Simulation summary

Crystal	Symmetry	System	Theory	Remark	Result
GaN(0001), with NH2 on three in four of the top Ga atoms and NH3 on the rest, after adsorbing 7.6 HF per nm²	-	reaction HF(g) → HF(surface, split or whole), 1.05 nm² cell	rev-vdW-DF2//r2SCAN+rVV10	not checked against measurements; the polar slab has an unscreened field	mean reaction energy (from zero up to this coverage) -1.31 eV; mean reaction energy (from 5.7 per nm² up to this coverage) -1.20 eV
titanium trialuminide	I4/mmm	substitutional Be on the Al site, most stable of the symmetry-inequivalent sites	optB86b-vdW on r2SCAN geometries	not checked against measurements	solution energy (against bulk Be and bulk Al) 0.95 eV
a-InGaZnO (In:Ga:Zn = 3:2:1)	-	O atom (bonded to 4 In; 3.36 Å from the defect) at an O vacancy holding one H (charge -1; as H on metal; the missing O was bonded to 3 In; nearest metals In at 1.9 Å, In at 2.0 Å, In at 2.4 Å, In at 3.0 Å and Ga at 3.5 Å)	DFT-r2SCAN	not checked against measurements; a learned potential made the glass; metals trap two of the electrons, and in HSE06 such forms are almost never as stable as charge +1; without the cell's charged background, about 0.2 eV higher per unit of positive charge; with the core hole its sign may differ	initial-state O 1s binding-energy shift (relative to its element's mean in the defect-free film) -0.10 eV; initial-state O 1s binding-energy shift (relative to the same atom without the defect) -0.12 eV
a 5-atom Sn cluster on monolayer 1T-PtSe2	-	lowest flat-lying form	r2SCAN+rVV10	-	shortest Sn-Sn distance within the cluster 2.92 Å; shortest distance to a surface Se atom 2.68 Å; net Bader charge on the cluster 0.99 e; net Hirshfeld spin moment on the cluster 0.0 μB; adhesion energy against the free cluster frozen in this shape (positive if bound) 2.45 eV
Zn2SnO4 (P4122) containing 7.7×10²⁰ cm⁻³ substitutional Zr on Zn sites (3.12% site fraction)	-	periodic supercell, dopant charge state q = 0, site next to 6 O, undoped r2SCAN cell parameters, site point group 2, SOC not included	TASK on r2SCAN geometries	not checked against measurements; another form is close in energy, and other methods may prefer it	Fermi level above the conduction band edge 1.271 eV
zinc telluride	-	substitutional Rh on the Zn site	r2SCAN+rVV10	-	Bader charge of the Rh atom (defect charge 0) 0.07 e; Bader charge of the Rh atom (defect charge -1) -0.08 e; Bader charge of the Rh atom (defect charge -2) -0.33 e
an O vacancy with added N near the interface of amorphous SiO2 on amorphous InGaZnO4	-	6.3 Å into the amorphous InGaZnO4 from interface 2	HISS	one site in one model; an unsure charge correction; a lower structure may be missing; not checked against measurements	binding energy (positive if bound) relative to a free N atom (Fermi level at the CBM of amorphous InGaZnO4) 4.27 eV
gaseous SiH2(CF3)	-	name: dihydrido(trifluoromethyl)silicon	binary-encounter-Bethe (BEB) theory on G0W0 levels//ωB97X-D3(BJ)	not checked against measurements	electron-impact ionization rate coefficient (Maxwellian electrons, kT = 2 eV) 1.3e-16 m³/s; electron-impact ionization rate coefficient (Maxwellian electrons, kT = 3 eV) 1.1e-15 m³/s; electron-impact ionization rate coefficient (Maxwellian electrons, kT = 5 eV) 8.2e-15 m³/s; electron-impact ionization rate coefficient (Maxwellian electrons, kT = 10 eV) 4.9e-14 m³/s
the aqueous cleavage of the Si-Si bond of SiH3-SiH3 (a cluster model of silicon) by HF	-	2 further explicit waters, etchant at 1 mol/L, associative path	LC-ωPBE-D3(BJ)/SMD//B3LYP-D4	this method missed its lab check; the change with temperature is unreliable	log10 of the Eyring rate per bond in s⁻¹ (80 °C, 1 mol/L of etchant) -6.7
CH3NH2* dissociation into CH3* and NH2* on the Si/Ti-terminated Ti5Si3(0001) surface	-	-	rev-vdW-DF2	not checked against measurements; the program warned about an electronic state	reaction energy (each species adsorbed separately) -1.96 eV
amorphous In-Ga-Zn oxide (In:Ga:Zn = 1:2:1)	-	O atom (bonded to 2 In, 1 Ga and 1 Zn; 2.91 Å from the defect) at an O vacancy holding one H (charge -1; as H on metal; the missing O was bonded to 1 In and 2 Zn; nearest metals Zn at 1.7 Å, Zn at 1.9 Å, In at 2.3 Å, Ga at 3.3 Å and Ga at 3.7 Å)	DFT-r2SCAN	such values missed their lab check; a learned potential made the glass; metals trap two of the electrons, and in HSE06 such forms are almost never as stable as charge +1	quadrupole coupling C_Q of ¹⁷O 1.90 MHz; field-gradient asymmetry η 0.68
polar orthorhombic HfO2 (space group 29) with cation-site Sc at 6.25% and compensating O vacancies on 1.56% of the O sublattice	-	(111) film, -2% biaxial strain, Hf30Sc2O63 SQS cell, homogeneous polarization switching via Pbcm with O crossing the cation planes	r2SCAN+rVV10	-	volume per cation site (at the transition state) 31.89 Å³; theoretical band gap (at the transition state) 3.46 eV